DFT results

CsCuBr3 (space group I4/mmm) by hybrid DFT (HSE06) → calculated E_g^dir 0.738 eV